DFT results

monoclinic HfO2 (P21/c), vacancy of O, on the O site with 3 Hf neighbours at a mean 2.08 Å, net spin 1 μB at charge +1 and 0 μB at charge 0, in a metastable form at charge 0 by HSE06 (remark: such energies were too low in their lab check) -> vertical PL energy, conduction band electron captured by the defect at q = +1 0.60 eV, optical ionization energy (vertical) for electron detrapping from charge 0 2.68 eV